Computed values

According to r2SCAN, TaW5N6 (space group Pm) (+0.8% biaxial strain in the (001) plane) has a lattice parameter a of 5.816 Å, a b-axis length of 2.894 Å, a unit-cell edge length c of 7.567 Å, a ρ_calc of 15.70 g/cc, a ⟨dNN⟩ of 2.180 Å and a shortest center-to-vertex distance in the W coordination polyhedron of 2.157 Å.